Simulation summary

C5H8F4N2O (#15), +0.75% biaxial strain in the (001) plane | r²SCAN+D3(BJ) (remark: doubtful) | conduction-band effective mass: 2.71 m_0
LiScHf2O6 (#146), on the lattice of LiScPb2O6 | TASK | conduction-band effective mass: 2.21 m_0
Li2CaPbCl6 (R3), +3% uniaxial strain along [0001] | HSE06 | conduction-band effective mass: 1.08 m_0
Zn3PbHg2S6 (#1) | r²SCAN+SOC | conduction-band effective mass: 0.27 m_0
Ca3Sc2O6 (#139) | mBJ | conduction-band effective mass: 2.62 m_0
Te (#15) | r²SCAN+D3(BJ) | conduction-band effective mass: 0.61 m_0 [lab value: Te (P3121): electron mass = 0.08 m_e]
ZnGaAlS4 (I-4), +1.2% biaxial strain in the (001) plane | r²SCAN | conduction-band effective mass: 0.27 m_0
La3AsOS2 (C2/m) | r²SCAN | conduction-band effective mass: 0.63 m_0